Computed values

free-standing (110) slab of tetragonal (P42/nmc) HfO2 with 6 cation layers, Miller indices referred to a 3.6 × 3.6 × 5.2 Å cell, 2 HF adsorbed per 26 Å² surface cell on each side / HSE06 on r2SCAN+rVV10 geometries (remark: not checked against measurements; it may have no barrier to the lower form; sensitive to the arrangement of H; only metastable; the k-mesh can miss a band edge) / ionisation energy (mean of both faces) 8.25 eV / electron affinity (mean of both faces) 1.83 eV / theoretical band gap (counting any surface states) 6.42 eV
unsupported (111) nanosheet comprising 5 cationic layers of orthorhombic Pca21-Hf0.5Zr0.5O2, c as the polar axis, Hf and Zr alternating plane by plane, 1 by 2 supercell of area 91 Å² with 1 O²⁻ shifted to its positive face from its negative face / one-shot HSE06 on r2SCAN+rVV10 orbitals and geometries (remark: this method missed its lab check; the k-mesh can miss a band edge) / ionisation energy (from the bulk band edge, polarization's positive face) 8.08 eV / ionisation energy (from the bulk band edge, polarization's negative face) 7.82 eV
a free-standing (111) film of 4 cation layers cut from cubic P-43m ZrO2, bare, held to its symmetry / one-shot HSE06 on r2SCAN+rVV10 orbitals and geometries (remark: not checked against measurements; keeps its phase only while its symmetry is held; the k-mesh can miss a band edge) / ionisation energy (face with the higher vacuum level) 7.79 eV / ionisation energy (face with the lower vacuum level) 7.73 eV / electron affinity (face with the higher vacuum level) 2.39 eV / electron affinity (face with the lower vacuum level) 2.33 eV / theoretical band gap (counting any surface states) 5.40 eV